{"formula": "Pd5AlTe", "sg": "P4/mmm", "xc": "r2SCAN", "EFG tensor eigenvalue V_zz for Al [×10²¹ V/m²]": -0.49, "Al quadrupolar asymmetry parameter η_Q": 0.00, "magnitude of C_Q(Al) [MHz]": 1.75, "highest zero-field quadrupole resonance frequency of the Al nuclei [MHz]": 0.524, "EFG tensor eigenvalue V_zz for Te [×10²¹ V/m²]": 5.45, "Te quadrupolar asymmetry parameter η_Q": 0.00}
{"formula": "Y5SiBi2", "sg": "Pnma", "xc": "r2SCAN+rVV10", "EFG tensor eigenvalue V_zz for Si [×10²¹ V/m²]": 1.68, "Si quadrupolar asymmetry parameter η_Q": 0.12, "EFG tensor eigenvalue V_zz for Bi [×10²¹ V/m²]": -11.1, "Bi quadrupolar asymmetry parameter η_Q": 0.91, "magnitude of C_Q(Bi) [MHz]": 113, "highest zero-field quadrupole resonance frequency of the Bi nuclei [MHz]": 17.5}
{"formula": "CuZnO(AsO4)", "sg": "Pnnm", "xc": "r2SCAN", "EFG tensor eigenvalue V_zz for Cu [×10²¹ V/m²]": -20.7, "Cu quadrupolar asymmetry parameter η_Q": 0.25, "magnitude of C_Q(Cu) [MHz]": 110, "highest zero-field quadrupole resonance frequency of the Cu nuclei [MHz]": 55.7, "EFG tensor eigenvalue V_zz for Zn [×10²¹ V/m²]": 4.14, "Zn quadrupolar asymmetry parameter η_Q": 0.63}
{"formula": "YScS3", "sg": "Pnma", "xc": "r2SCAN", "EFG tensor eigenvalue V_zz for Y [×10²¹ V/m²]": -7.17, "Y quadrupolar asymmetry parameter η_Q": 0.64, "EFG tensor eigenvalue V_zz for Sc [×10²¹ V/m²]": -1.39, "Sc quadrupolar asymmetry parameter η_Q": 0.69, "magnitude of C_Q(Sc) [MHz]": 7.39, "highest zero-field quadrupole resonance frequency of the Sc nuclei [MHz]": 1.50}
{"formula": "Hf4MnSb2", "sg": "I4/mcm", "xc": "r2SCAN", "EFG tensor eigenvalue V_zz for Hf [×10²¹ V/m²]": 10.7, "Hf quadrupolar asymmetry parameter η_Q": 0.49, "magnitude of C_Q(Hf) [MHz]": 869, "highest zero-field quadrupole resonance frequency of the Hf nuclei [MHz]": 182, "EFG tensor eigenvalue V_zz for Mn [×10²¹ V/m²]": 0.88, "Mn quadrupolar asymmetry parameter η_Q": 0.00}
{"formula": "Zr4CTe5", "sg": "C2/m", "xc": "r2SCAN+rVV10", "EFG tensor eigenvalue V_zz for C [×10²¹ V/m²]": -1.09, "C quadrupolar asymmetry parameter η_Q": 0.11}
{"formula": "Ca8ZnCo3Si8O28", "sg": "P-4", "xc": "r2SCAN+U", "EFG tensor eigenvalue V_zz for Zn [×10²¹ V/m²]": 1.18, "Zn quadrupolar asymmetry parameter η_Q": 0.00, "magnitude of C_Q(Zn) [MHz]": 3.48, "highest zero-field quadrupole resonance frequency of the Zn nuclei [MHz]": 1.04}
{"formula": "FeNiCuGe2", "sg": "Pmma", "xc": "r2SCAN", "EFG tensor eigenvalue V_zz for Fe [×10²¹ V/m²]": -3.73, "Fe quadrupolar asymmetry parameter η_Q": 0.43, "EFG tensor eigenvalue V_zz for Ni [×10²¹ V/m²]": 0.46, "Ni quadrupolar asymmetry parameter η_Q": 0.58, "magnitude of C_Q(Ni) [MHz]": 1.80, "highest zero-field quadrupole resonance frequency of the Ni nuclei [MHz]": 0.946}
{"formula": "MgCr3Am4O12", "sg": "P-1", "xc": "r2SCAN+U", "EFG tensor eigenvalue V_zz for Mg [×10²¹ V/m²]": -0.64, "Mg quadrupolar asymmetry parameter η_Q": 0.39, "magnitude of C_Q(Mg) [MHz]": 3.10, "highest zero-field quadrupole resonance frequency of the Mg nuclei [MHz]": 0.904}
{"formula": "NaCu(SO4)F", "sg": "C2/c", "xc": "r2SCAN+U", "EFG tensor eigenvalue V_zz for F [×10²¹ V/m²]": 11.6, "F quadrupolar asymmetry parameter η_Q": 0.51}
{"formula": "CaCu6Sn2", "sg": "P4/mmm", "xc": "r2SCAN", "EFG tensor eigenvalue V_zz for Ca [×10²¹ V/m²]": 0.40, "Ca quadrupolar asymmetry parameter η_Q": 0.00, "magnitude of C_Q(Ca) [MHz]": 0.395, "highest zero-field quadrupole resonance frequency of the Ca nuclei [MHz]": 0.085, "EFG tensor eigenvalue V_zz for Sn [×10²¹ V/m²]": 9.75, "Sn quadrupolar asymmetry parameter η_Q": 0.00}
{"formula": "YMnInS3", "sg": "Pnma", "xc": "r2SCAN", "EFG tensor eigenvalue V_zz for Y [×10²¹ V/m²]": 7.55, "Y quadrupolar asymmetry parameter η_Q": 0.56, "EFG tensor eigenvalue V_zz for Mn [×10²¹ V/m²]": -5.35, "Mn quadrupolar asymmetry parameter η_Q": 0.50, "magnitude of C_Q(Mn) [MHz]": 42.7, "highest zero-field quadrupole resonance frequency of the Mn nuclei [MHz]": 12.3}
{"formula": "SrGeIrO5", "sg": "C2/c", "xc": "r2SCAN", "EFG tensor eigenvalue V_zz for Sr [×10²¹ V/m²]": 10.4, "Sr quadrupolar asymmetry parameter η_Q": 0.06, "magnitude of C_Q(Sr) [MHz]": 77.0, "highest zero-field quadrupole resonance frequency of the Sr nuclei [MHz]": 12.8, "EFG tensor eigenvalue V_zz for Ge [×10²¹ V/m²]": 2.22, "Ge quadrupolar asymmetry parameter η_Q": 0.26}
{"formula": "CaCuSn2", "sg": "Cmcm", "xc": "r2SCAN", "EFG tensor eigenvalue V_zz for Ca [×10²¹ V/m²]": -0.24, "Ca quadrupolar asymmetry parameter η_Q": 0.39, "magnitude of C_Q(Ca) [MHz]": 0.238, "highest zero-field quadrupole resonance frequency of the Ca nuclei [MHz]": 0.050, "EFG tensor eigenvalue V_zz for Cu [×10²¹ V/m²]": 0.75, "Cu quadrupolar asymmetry parameter η_Q": 0.23}
{"formula": "KPbYCl6", "sg": "P-31c", "xc": "r2SCAN+rVV10", "EFG tensor eigenvalue V_zz for K [×10²¹ V/m²]": 0.44, "K quadrupolar asymmetry parameter η_Q": 0.00, "magnitude of C_Q(K) [MHz]": 0.648, "highest zero-field quadrupole resonance frequency of the K nuclei [MHz]": 0.324, "EFG tensor eigenvalue V_zz for Pb [×10²¹ V/m²]": 6.02, "Pb quadrupolar asymmetry parameter η_Q": 0.00}
{"formula": "CaYCu", "sg": "I4mm", "xc": "r2SCAN", "EFG tensor eigenvalue V_zz for Cu [×10²¹ V/m²]": 0.19, "Cu quadrupolar asymmetry parameter η_Q": 0.00, "magnitude of C_Q(Cu) [MHz]": 1.00, "highest zero-field quadrupole resonance frequency of the Cu nuclei [MHz]": 0.501}